First-principles data

Formula	Space group	Functional	Result
KNaBe$_{2}$F$_{6}$	C2/c	r2SCAN	single-crystal elastic constant C11 72.8 GPa; single-crystal elastic constant C12 34.7 GPa; single-crystal elastic constant C13 22.9 GPa; single-crystal elastic constant C22 66.5 GPa; single-crystal elastic constant C23 24.9 GPa; single-crystal elastic constant C33 103 GPa
LaMgPtAl	Cmc2$_{1}$	r2SCAN	average volume per atom 21.9 Å3/atom
Ca3Si2P4	P21/c	r2SCAN	single-crystal elastic constant C11 111 GPa; single-crystal elastic constant C12 28.8 GPa; single-crystal elastic constant C13 39.6 GPa; single-crystal elastic constant C22 114 GPa; single-crystal elastic constant C23 38.3 GPa; single-crystal elastic constant C33 119 GPa
Cu$_{2}$CrS$_{4}$	I$\bar{4}$2m	r²SCAN+rVV10 shifted to the HSE06 gap	ordinary refractive index at 589 nm 3.76; refractive index along the c axis at 589 nm 3.32
Y$_{3}$Ag$_{4}$InS$_{8}$	R$\bar{3}$m	r²SCAN+rVV10	E$_{hull}$ 43 meV atom⁻¹; cohesive energy (E$_{coh}$) 4.58 eV/atom; volumetric mass density 5.34 g cm⁻³
Tl$_{2}$PaTe$_{3}$	C2/m	r²SCAN+rVV10	shortest Pa–Te distance 3.08 Å; shortest Tl–Te distance 3.32 Å
KCuUSe$_{4}$	P2$_{1}$/m	r²SCAN+rVV10	average volume of potassium atoms by Bader partitioning 20.8 Å^3; average volume of copper atoms by Bader partitioning 13.6 Å^3; average volume of uranium atoms by Bader partitioning 19.7 Å^3; average volume of selenium atoms by Bader partitioning 30.0 Å^3
CaGa$_{2}$Ge$_{2}$	P$\bar{3}$m1	r2SCAN	germanium 4p occupation number per atom 3.3; band center ε_4p − E$_{F}$ of occupied Ge states -2.96 eV
InGaN2	I-42d	r2SCAN	Ga quadrupolar coupling constant C$_{Q}$ (absolute value) 5.21 MHz; highest NQR transition frequency for Ga 2.60 MHz; V$_{zz}$ at the N nucleus -0.31 ×10²¹ V/m²; EFG asymmetry (N) 0.65; N quadrupolar coupling constant C$_{Q}$ (absolute value) 0.154 MHz; highest NQR transition frequency for N 0.140 MHz
AlTi$_{3}$N$_{2}$	P6$_{3}$/mmc	r2SCAN	compression modulus 194 GPa
C4H10N10O8P2Zn3	C2/c	r²SCAN+rVV10	average volume of zinc atoms by Bader partitioning 10.9 Å^3; average volume of carbon atoms by Bader partitioning 4.8 Å^3; average volume of phosphorus atoms by Bader partitioning 2.8 Å^3; average volume of oxygen atoms by Bader partitioning 16.3 Å^3; average volume of nitrogen atoms by Bader partitioning 14.1 Å^3; average volume of hydrogen atoms by Bader partitioning 2.7 Å^3
La$_{3}$Ag$_{2}$In$_{9}$	Immm	r2SCAN	formation energy per atom -0.50 eV/atom
CrPS	P2$_{1}$3	r2SCAN	d ln μ/d ln V of the magnetic moment μ 0.45; bulk modulus B 107 GPa
Ca$_{3}$Ga$_{3}$SbSi$_{2}$O$_{14}$	P321	r2SCAN	n-type DOS effective mass 0.46 m_e; conduction band effective density of states N$_{c}$ at 300 K 7.9e+18 cm^-3; energy distance from the lowest conduction band to the next 2.42 eV; m$_{h}$ 9.6 m_e; density of states effective mass of holes 18 m_e; effective density of states in the valence band at 300 K 1.8e+21 cm^-3
SrLaPt$_{2}$	P2$_{1}$/m	r2SCAN	single-crystal elastic constant C44 34.0 GPa; single-crystal elastic constant C55 24.9 GPa; single-crystal elastic constant C66 34.0 GPa; single-crystal elastic constant C15 2.8 GPa; single-crystal elastic constant C25 -0.2 GPa; single-crystal elastic constant C35 -2.7 GPa
LiTl$_{3}$Te$_{2}$S$_{6}$	C2/m	r2SCAN	E$_{hull}$ 55 meV atom⁻¹; cohesive energy (E$_{coh}$) 2.87 eV/atom; volumetric mass density 6.01 g cm⁻³; E$_{form}$ (SOC) -0.316 eV/atom
CsSnSb	P6$_{3}$mc	r²SCAN+rVV10	calculated direct band gap 0.51 eV; calculated SOC-corrected band gap 0.34 eV
Ta6RhIr	Pm-3	r2SCAN	calculated SOC-corrected band gap 0.00 eV
BaTeO$_{3}$	P2$_{1}$	r2SCAN	oxygen 2p occupation number per atom 5.1; mean energy of the filled oxygen 2p states measured from the valence band edge -1.70 eV
V4W2Al3C3	C2/c	r2SCAN	DOS at E$_{F}$ 0.43 per eV per atom
Li$_{2}$CaAu$_{2}$As$_{2}$	R$\bar{3}$m	HSE06	calculated SOC-corrected band gap 0.00 eV
FeTaO$_{4}$	Pbcn	r²SCAN+U	m*$_{h}$,b 0.90 m_e; m$_{h}$* (∥ a) 2.7 m_e; effective mass of holes in the c direction 3.5 m_e
CaCrF$_{5}$	C2/c	r²SCAN+U	B/G 2.29; P-wave velocity V$_{P}$ 6.40 km/s; shear sound velocity 3.37 km/s; mean sound velocity v$_{m}$ 3.76 km/s; θ$_{Debye}$ 463 K; κ$_{min}$ 1.3 W m-1 K-1
Ba$_{2}$RhIrZn$_{6}$	R$\bar{3}$m	r2SCAN	reflectance dip wavelength 440 nm; reflectance at the dip minimum 34 %